Calculated properties

[HISS] baddeleyite (zirconia), niobium replacing zirconium (Nb_{Zr}), spin-polarized, total moment 1 μB at charge state 0 and 2 μB at charge state -1 (remark: such barriers missed their lab check, and real ones can be far lower): Eb (Marcus), electron capture, q = 0 = 0.01 eV